Computed values

PBE0@PBE run on RbH2PO3Te (Cm), in the KH2PO3Te lattice finished: theoretical minimum direct band gap = 4.971 eV
HSE06@PBE run on KLiTa2O6 (R32), at 8 GPa finished: theoretical minimum direct band gap = 4.590 eV
r²SCAN run on InScN2 (P3m1) finished: theoretical minimum direct band gap = 1.829 eV
HSE run on SnMgBr6, ultrathin sheet finished: theoretical minimum direct band gap = 3.159 eV
PBE+D3(BJ) run on Mg4H2O5 (P-3m1), +1.5% [1-100] uniaxial strain finished: theoretical minimum direct band gap = 4.342 eV
vdW-DF-cx run on elpasolite YNaRb2F6 finished: theoretical minimum direct band gap = 6.764 eV
mBJ run on Sc2O3 (R-3c) finished: theoretical minimum direct band gap = 5.532 eV [lab value: Sc2O3 (cubic, Ia-3): band gap = 6.0 eV]
HSE06@PBE run on Li6TeO6 (R-3) finished: theoretical minimum direct band gap = 5.147 eV
PBE+D3(BJ) run on BeSiCSe, ultrathin sheet, in the BeSiCTe lattice finished: theoretical minimum direct band gap = 1.566 eV
HSE06@PBE run on LuLaO3 (P3m1), ε_biax = +0.75% in the (0001) plane finished: theoretical minimum direct band gap = 6.410 eV [lab value: unstrained LuLaO3 (perovskite, Pnma): optical gap = 5.6 eV]
GGA-PBEsol run on YLiO2 (I4_1/amd), in the LiInO2 lattice finished: theoretical minimum direct band gap = 4.052 eV
GW (G0W0 from PBE) run on NiLiO6I (P312) finished: theoretical minimum direct band gap = 2.480 eV